Calculated properties

Task: estimate the r2SCAN molecular dynamics result for the recoil ejection of H2O from the surface of initially bare amorphous HfO2, then modified (added HBr: 5.0 per nm²) (kick along the outward normal to the group H2O as a whole, which has 1 O-Hf bond to the surface and whose O lies 3.60 Å below the highest atom, 1.19 nm² cell at 0 K, one trajectory after a recoil of 4.162 eV) (remark: may be off, as the trajectory didn't conserve energy well; a learned potential made the glass).
Answer: kinetic energy of H2O along the surface normal at t = 146.87 fs 0.28 eV, kinetic energy of H2O along the surface normal at t = 177.6 fs 0.25 eV, kinetic energy of H2O along the surface normal at t = 207.6 fs 0.27 eV and kinetic energy of H2O along the surface normal at t = 236.1 fs 0.28 eV